| crystal | symmetry | functional | result |
|---|---|---|---|
| CaY4Te5 | I4/m | r²SCAN+rVV10 | 4d-projected electron count per Y site in the occupied bands 2.3; 5s-projected electron count per Te site in the occupied bands 1.7; occupied Te 5s band centre relative to EF -12.92 eV; 5p-projected electron count per Te site in the occupied bands 4.7; occupied Te 5p band centre relative to EF -4.58 eV |
| K2Li2SnTe4 | Fmm2 | r²SCAN+rVV10 | me*[010] 0.45 m_e; a-axis electron effective mass 0.46 m_e; electron mass parallel to the c-axis 0.62 m_e |
| HgMnTeO6 | P312 | r²SCAN+U | electron effective mass for density of states calculations 0.23 m_e; effective conduction band density of states (300 K) 2.7e+18 per cm³; energy separation to the next conduction band of the same spin 1.20 eV; separation between the spin-up and spin-down conduction band minima 0.17 eV; effective hole mass 1.6 m_e; hole density-of-states effective mass 2.5 m_e |
| MgScNb2N4 | P2/m | DFT (r2SCAN) | reflectivity at 450 nm 28 %; reflectivity at 550 nm 29 %; reflectivity at 633 nm 62 %; reflectivity at 650 nm 63 % |
| Ti3IrN | Imma | DFT (r2SCAN) | computed band gap Eg 0.00 eV |
| SrPu(BO3)2 | R-3 | hybrid DFT (HSE06) | computed direct gap Eg^dir 3.12 eV |
| Co2Zr3B2N3 | I4/mmm | DFT (r2SCAN) | ⟨V_Bader⟩(Co) 10.2 Å^3; ⟨V_Bader⟩(Zr) 11.6 Å^3; ⟨V_Bader⟩(B) 6.0 Å^3; ⟨V_Bader⟩(N) 12.9 Å^3 |
| BaSrAuGa | Amm2 | DFT (r2SCAN) | ε″ (interband, 0.5 eV) 42; ε″ (interband, 0.75 eV) 28; ε″ (interband, 1 eV) 18; ε″ (interband, 1.25 eV) 16; ε″ (interband, 1.5 eV) 17; ε″ (interband, 2 eV) 9.0 |
| Tl2Pu2Cl7 | Cmmm | r²SCAN+rVV10 | N(EF) with SOC 0.80 per eV per atom |
| CaAu6Zn6 | P6/mmm | DFT (r2SCAN) | hyperbolic bandwidth 0.00 eV; average interband ε₂ between 800 and 2500 nm 63 |
| C6H6Br2O3 | C2/c | r²SCAN+rVV10 | effective mass of holes in the b direction 1.1 m_e; effective mass of holes in the c direction 12 m_e |
| Y6SnSe3S2 | C2/m | DFT (r2SCAN) | average Y Bader charge 1.71 e; average Sn Bader charge -1.98 e; average Se Bader charge -1.56 e; average S Bader charge -1.78 e |